{"formula": "trigonal ReTl2O3F3", "sg": "P3m1", "case": "start: r²SCAN", "xc": "G₀W₀@r2SCAN", "minimum direct gap from r²SCAN-based G₀W₀ [eV]": 5.37, "offset of the smallest direct gap above the band gap in G0W0 starting from r2SCAN [eV]": 0.25}
{"formula": "trigonal BaB3N3F2", "sg": "P-3", "case": "start: r²SCAN", "xc": "G₀W₀@r2SCAN", "minimum direct gap from r²SCAN-based G₀W₀ [eV]": 7.08, "offset of the smallest direct gap above the band gap in G0W0 starting from r2SCAN [eV]": 0.37}
{"formula": "rhombohedral Sn4Sr3S5", "sg": "R-3m", "case": "start: r²SCAN", "xc": "G₀W₀@r2SCAN", "minimum direct gap from r²SCAN-based G₀W₀ [eV]": 0.79, "offset of the smallest direct gap above the band gap in G0W0 starting from r2SCAN [eV]": 0.00}
{"formula": "BaPbV2O7", "sg": "P21/c", "case": "start: r²SCAN", "xc": "G₀W₀@r2SCAN", "minimum direct gap from r²SCAN-based G₀W₀ [eV]": 5.09, "offset of the smallest direct gap above the band gap in G0W0 starting from r2SCAN [eV]": 0.01}
{"formula": "TiGeWO6", "sg": "Cc", "case": "start: r²SCAN", "xc": "G₀W₀@r2SCAN", "minimum direct gap from r²SCAN-based G₀W₀ [eV]": 2.56, "offset of the smallest direct gap above the band gap in G0W0 starting from r2SCAN [eV]": 0.02}
{"formula": "trigonal TlGeS", "sg": "P-3m1", "case": "start: r²SCAN", "xc": "G₀W₀@r2SCAN", "minimum direct gap from r²SCAN-based G₀W₀ [eV]": 0.69, "offset of the smallest direct gap above the band gap in G0W0 starting from r2SCAN [eV]": 0.00}
{"formula": "α-AlNaO2", "sg": "R-3m", "xc": "G₀W₀@r2SCAN", "minimum direct gap from r²SCAN-based G₀W₀ [eV]": 8.52, "offset of the smallest direct gap above the band gap in G0W0 starting from r2SCAN [eV]": 0.00}
{"formula": "neodymium aluminum garnet (Al5Nd3O12)", "case": "start: r²SCAN", "xc": "G₀W₀@r2SCAN", "remark": "4f levels left out", "minimum direct gap from r²SCAN-based G₀W₀ [eV]": 6.59, "offset of the smallest direct gap above the band gap in G0W0 starting from r2SCAN [eV]": 0.00}